First-principles data

## Mg3Y3Au2Ga (P-62m)
r2SCAN-L results
calculated band gap: 0.00 eV

## KH2NiPO5 (Pmn21), (100) surface, 8.3 Å film
DFT-r2SCAN results
CBM depth below vacuum: 3.46 eV

## C15 TiCo2 (Fd-3m), Cd substituting for Ti, 1 in 8
DFT-r2SCAN results
substitutional energy: 1.62 eV

## MgMnBi2S4Br2 (C2/m), (110) surface, 11.1 Å film
DFT-HSE06 results
remark: not the ground state
maximum local spin moment: 4.571 Bohr magnetons

## Ga6Al4P8SbAs (Pm)
B3LYP results
remark: doubtful: it includes the strain energy of another functional's geometry
mixing enthalpy with respect to R3m Ga₃Al₂P₄As and R3m Ga₃Al₂P₄Sb: 1.263 meV/atom

## rhombohedral O₁₂V₆W (R3̄), neutral oxygen vacancy (Vac_{O}) (4-fold site), supercell of 38 atoms
DFT-PBEsol results
electronic density of states near the Fermi level (within about 0.4 eV): 0.604 states/eV per atom
spin polarization near EF: 78.53 %
total spin magnetic moment of the cell: 24 Bohr magnetons
maximum local spin moment: 1.571 Bohr magnetons

## tetragonal MgPd₁₂Sc₃ (P4/mmm), neutral palladium vacancy (V_{Pd}) (site 4 of 5), supercell of 32 atoms
SOGGA results
electronic density of states near the Fermi level (within about 0.4 eV): 0.751 states/eV per atom

## monoclinic CGa₂La₂Ru₂ (C2/m), (100) surface plane, d_slab = 12.9 Å
DFT-PBEsol results
surface formation energy: 1.80 J/m2

## monoclinic AgCu₃Hg₂Sn₂Te₈ (C2)
HSE12 results
calculated band gap: 0.61 eV

## orthorhombic AsBa₄Br₅ (Immm)
DFT-PBEsol results
bulk elastic modulus: 23 GPa

## cubic Ru₂SiTi (Fm3̄m)
DFT-PBEsol results
atomic volume: 13.1 Å3/atom

## tetragonal CHfN₃Zr₃ (P4mm), (110) surface plane, d_slab = 4.6 Å
r2SCAN+SOC results
remark: doubtful: it includes the strain energy of another functional's geometry
surface formation energy: 1.68 J/m2

## WCrB (Immm), (100) surface, 4.6 Å film
TASK results
work function: 4.05 eV

## monoclinic Fe₂Ni₆Pd (C2/m)
DFT-HSE06 results
net magnetic moment μ: 1.27 μB/atom

## VOBr2 (Immm), sheet, 3 layers
HISS results
net magnetic moment μ: 0.25 μB/atom

## orthorhombic RuTa₅ (Cmmm), (010) surface plane, d_slab = 13.7 Å
DFT-r2SCAN results
surface formation energy: 2.83 J/m2

## orthorhombic MnO₄Ti (Cccm), neutral titanium vacancy (V_{Ti}), supercell of 36 atoms
DFT-r2SCAN results
total spin magnetic moment of the cell: 14 Bohr magnetons
maximum local spin moment: 2.595 Bohr magnetons

## cubic Al₁₂V (Im3̄), (001) surface plane, d_slab = 11.3 Å
DFT-PBEsol results
electronic density of states near the Fermi level (within about 0.2 eV): 0.501 states/eV per atom

## cubic Cl₆LiLuRb₂ (Fm3̄m), neutral lutetium vacancy (V_{Lu}), 40-atom cell, chemical potentials of the pure elements
DFT-r2SCAN results
remark: doubtful: it includes the strain energy of another functional's geometry
E_f: 12.53 eV

## Fe₂C (diiron carbide), thin film exposing the (010) face, slab thickness of about 10 Å
DFT-PBEsol results
calculated band gap: 0.00 eV

## Hf2ZnC (R-3m)
MS-B86bl results
electronic density of states near the Fermi level (within about 0.2 eV): 0.424 states/eV per atom
mean Fermi speed: 4.298 10⁵ m/s

## BaO (barium oxide), thin film exposing the (101̄0) face, thickness ≈ 8 Å, Pb substituted for the outermost Ba
SCAN+rVV10 results
ionization energy: 4.72 eV

## monoclinic Mg₃S₂Se (Cc), (010) surface plane, d_slab = 6.1 Å
DFT-HSE06 results
calculated min. direct gap: 3.773 eV

## tetragonal Co₃Cu₄ (I4mm), (100) surface plane, d_slab = 5.0 Å
DFT-PBEsol results
calculated band gap: 0.00 eV

## rhombohedral BiO₃Y (R3̄), (0001) surface plane, d_slab = 19.7 Å
DFT-PBEsol results
ionization energy: 6.22 eV

## cubic AlCrFeHf (F4̄3m), osmium on the iron site (Os_{Fe}), 1 out of 8
DFT-r2SCAN results
remark: doubtful
total spin magnetic moment of the cell: 24 Bohr magnetons
maximum local spin moment: 3.342 Bohr magnetons

## cubic pyrochlore calcium pyroniobate, molybdenum on the niobium site (Mo_{Nb}), 1 out of 8
DFT-r2SCAN results
remark: doubtful
maximum local spin moment: 0.579 Bohr magnetons

## tetragonal Ni₂PdSc₃ (P4/mmm), (110) surface plane, d_slab = 8.9 Å
DFT-HSE06 results
remark: doubtful: it includes the strain energy of another functional's geometry
surface formation energy: 1.28 J/m2

## orthorhombic Hg₂MgSSe₂ (Cmc2₁), (010) surface plane, d_slab = 10.9 Å
DFT-HSE06 results
CBM depth below vacuum: 4.38 eV

## tetragonal Ge₄IrRh (I4₁/amd), (110) surface plane, d_slab = 6.2 Å
r2SCAN+SOC results
electronic density of states near the Fermi level (within about 0.2 eV): 0.509 states/eV per atom

## tetragonal CoHfIn₅ (P4/mmm), neutral hafnium antisite on the cobalt site (Hf_{Co}), supercell of 28 atoms
DFT-r2SCAN results
electronic density of states near the Fermi level (within about 0.4 eV): 0.501 states/eV per atom

## trigonal CoSi₂Zr₆ (P31m), neutral silicon vacancy (V_{Si}), 27-atom cell, chemical potentials of the pure elements
DFT-PBEsol results
E_f: 3.76 eV